First-principles data

At the PBEsol+DMFT at 600 K, paramagnetic level, ilmenite-type manganese metatitanate (double counting: following, kelvin: 600) shows a paramagnet's largest lasting local moment along one axis by DMFT of 4.8 μB and a largest instantaneous local moment along one axis by DMFT of 4.84 μB.

According to PBEsol+DMFT at 600 K, paramagnetic, Cu2O(SO4) (C2/m) (double counting: following, kelvin: 600) has a paramagnet's largest lasting local moment along one axis by DMFT of 0.9 μB and a largest instantaneous local moment along one axis by DMFT of 0.96 μB.

According to PBEsol+DMFT at 600 K, paramagnetic, KCo2O4 (P21/m) (double counting: following, kelvin: 600) has a paramagnet's largest lasting local moment along one axis by DMFT of 1.0 μB and a largest instantaneous local moment along one axis by DMFT of 1.54 μB.

According to PBEsol+DMFT at 600 K, paramagnetic, Cl6 Cr1 Ru1 (P2/c) (double counting: following, kelvin: 600) has a paramagnet's largest lasting local moment along one axis by DMFT of 3.1 μB and a largest instantaneous local moment along one axis by DMFT of 3.22 μB.

At the PBEsol+DMFT at 600 K, paramagnetic level, Co1 Mg1 O6 Sm2 (P21/c) (double counting: following, kelvin: 600) (remark: 4f moments left out) shows a paramagnet's largest lasting local moment along one axis by DMFT of 1.0 μB and a largest instantaneous local moment along one axis by DMFT of 1.54 μB.

At the PBEsol+DMFT at 600 K, paramagnetic level, elpasolite-type K2LiFeF6 (double counting: following, kelvin: 600) shows a paramagnet's largest lasting local moment along one axis by DMFT of 4.8 μB and a largest instantaneous local moment along one axis by DMFT of 4.83 μB.

According to PBEsol+DMFT at 600 K, paramagnetic, F5 Mn1 Na1 (C2/m) (double counting: following, kelvin: 600) has a paramagnet's largest lasting local moment along one axis by DMFT of 2.9 μB and a largest instantaneous local moment along one axis by DMFT of 3.09 μB.

At the PBEsol+DMFT at 600 K, paramagnetic level, Fe2 O5 P1 (C2/c) (double counting: following, kelvin: 600) shows a paramagnet's largest lasting local moment along one axis by DMFT of 4.8 μB and a largest instantaneous local moment along one axis by DMFT of 4.79 μB.